Computed values

Q: What does r2SCAN+rVV10 give for gallium selenide (210) (space group Pa-3)?
A: The surface energy is 0.4 J/m^2.